TiNb2Mn3 (P4/mmm), +3.6% uniaxial deformation along [001]; MS1; electronic density of states near the Fermi level (within about 0.2 eV) 0.514 states/eV per atom; maximum site-projected spin moment 0.001 μB
WB4 (Immm), +3.38% shear strain between [100] and [010]; WC; electronic density of states near the Fermi level (within about 0.2 eV) 0.085 states/eV per atom
NiAu6 (R-3m); LDA; electronic density of states near the Fermi level (within about 0.2 eV) 0.418 states/eV per atom
WMo (Cmm2), +3% biaxial strain parallel to (001), zero out-of-plane strain; r2SCAN+rVV10; electronic density of states near the Fermi level (within about 0.2 eV) 0.505 states/eV per atom
NiAg2CuSn2 (Immm); r²SCAN; electronic density of states near the Fermi level (within about 0.2 eV) 0.434 states/eV per atom
Sr2FeZnO6 (Fm-3m), at 9 GPa; SCAN; electronic density of states near the Fermi level (within about 0.2 eV) 0.407 states/eV per atom; spin polarization near the Fermi level -90.35 %; maximum site-projected spin moment 2.346 μB
Zr2Co2Cu (C2/c); HSE06; electronic density of states near the Fermi level (within about 0.2 eV) 0.401 states/eV per atom
WZn7 (I4/mmm), on the lattice of WNi7; v2-sregTM; electronic density of states near the Fermi level (within about 0.2 eV) 0.183 states/eV per atom
Pb2RuBiO6 (Fm-3m); AM05; electronic density of states near the Fermi level (within about 0.2 eV) 0.287 states/eV per atom; spin polarization near the Fermi level 34.62 %; maximum site-projected spin moment 1.341 μB
Nb (Im-3m), -2% uniaxial deformation along [001]; HSE06; electronic density of states near the Fermi level (within about 0.2 eV) 1.256 states/eV per atom; ⟨v_F⟩ 6.656 10⁵ m/s
W3S2 (I4/mmm); r2SCAN+rVV10; electronic density of states near the Fermi level (within about 0.2 eV) 0.770 states/eV per atom
NdPd2Sn2 (I4/mmm), -3% uniaxial strain along [100]; HLE17 (remark: doubtful); electronic density of states near the Fermi level (within about 0.2 eV) 0.731 states/eV per atom; spin polarization near the Fermi level 11.43 %
NbRu2Al3 (P4/mmm), +2.25% shear deformation between [001] and [100]; MS-PBEl; electronic density of states near the Fermi level (within about 0.2 eV) 0.689 states/eV per atom; total energy per atom referenced to zero strain 2.812 meV per atom; shear stress σ_s 2.788 GPa
Y2OsPt3Si4 (P-4m2), -2.4% isotropic strain within the (001) plane; PBEsol; electronic density of states near the Fermi level (within about 0.2 eV) 0.369 states/eV per atom; total energy per atom referenced to zero strain 16.30 meV per atom; average of the two in-plane principal stresses (tension taken as positive) -6.394 GPa
MoGeO2 (P3m1), lattice fixed to that of MoSnO2; rev-vdW-DF2; electronic density of states near the Fermi level (within about 0.2 eV) 0.456 states/eV per atom; ⟨v_F⟩ 4.574 10⁵ m/s
LaCo2B2 (I4/mmm); LAK; electronic density of states near the Fermi level (within about 0.2 eV) 0.402 states/eV per atom